We ran r2SCAN meta-GGA on CaInLaO6Sn [Pc] and found that its average volume per atom is 13.3 Å3/atom.